Calculated properties

CdAlSiAs3 in P21
functional: HSEsol
total magnetic moment per atom: 0.0 μB/atom

ScZr₂N₃ in P6₃mc
functional: anisotropic Eliashberg theory in r2SCAN
Tc (anisotropic Eliashberg, r2SCAN): 0.0 K